According to r²SCAN+rVV10, Ag3 Au3 Ge10 P12 (#5) has a r2SCAN phonon thermal conductivity in the a direction at 300 K from Boltzmann transport theory of 0.52 W m-1 K-1, a component of the lattice thermal conductivity tensor along b at 300 K (DFT-r2SCAN, BTE) of 0.58 W m-1 K-1, a κL along c at 300 K (r2SCAN-BTE) of 0.51 W m-1 K-1, a κ-weighted median phonon MFP (r2SCAN, BTE, 300 K) of 1.2 nm, a lattice contribution to the thermal conductivity at 300 K (directional average, single isotope per element, r2SCAN + BTE) of 0.54 W m-1 K-1 and a τ_4ph⁻¹/τ_tot⁻¹ for heat-carrying modes (r2SCAN-BTE, T = 300 K) of 24.8 %. According to DFT (r2SCAN), Cs3 I1 S4 Si1 Sr1 (#15) has a r2SCAN phonon thermal conductivity in the a direction at 300 K from Boltzmann transport theory of 0.17 W m-1 K-1, a component of the lattice thermal conductivity tensor along b at 300 K (DFT-r2SCAN, BTE) of 0.24 W m-1 K-1, a κL along c at 300 K (r2SCAN-BTE) of 0.21 W m-1 K-1, a κ-weighted median phonon MFP (r2SCAN, BTE, 300 K) of 0.9 nm, a lattice contribution to the thermal conductivity at 300 K (directional average, single isotope per element, r2SCAN + BTE) of 0.21 W m-1 K-1 and a τ_4ph⁻¹/τ_tot⁻¹ for heat-carrying modes (r2SCAN-BTE, T = 300 K) of 23.7 %. At the DFT (r2SCAN) level, Hf1 O8 Ti3 (#2) shows a r2SCAN phonon thermal conductivity in the a direction at 300 K from Boltzmann transport theory of 4.10 W m-1 K-1, a component of the lattice thermal conductivity tensor along b at 300 K (DFT-r2SCAN, BTE) of 3.74 W m-1 K-1, a κL along c at 300 K (r2SCAN-BTE) of 3.91 W m-1 K-1, a κ-weighted median phonon MFP (r2SCAN, BTE, 300 K) of 14.5 nm, a lattice contribution to the thermal conductivity at 300 K (directional average, single isotope per element, r2SCAN + BTE) of 3.92 W m-1 K-1 and a τ_4ph⁻¹/τ_tot⁻¹ for heat-carrying modes (r2SCAN-BTE, T = 300 K) of 8.3 %. According to r²SCAN+D4, Tm2CdO2Cl4 (P-3m1) has a r2SCAN phonon thermal conductivity in the a direction at 300 K from Boltzmann transport theory of 10.55 W m-1 K-1, a component of the lattice thermal conductivity tensor along b at 300 K (DFT-r2SCAN, BTE) of 10.55 W m-1 K-1, a κL along c at 300 K (r2SCAN-BTE) of 0.46 W m-1 K-1, a τ_4ph⁻¹/τ_tot⁻¹ for heat-carrying modes (r2SCAN-BTE, T = 300 K) of 7.0 %, a κ-weighted median phonon MFP (r2SCAN, BTE, 300 K) of 31.8 nm and a lattice contribution to the thermal conductivity at 300 K (directional average, single isotope per element, r2SCAN + BTE) of 7.24 W m-1 K-1.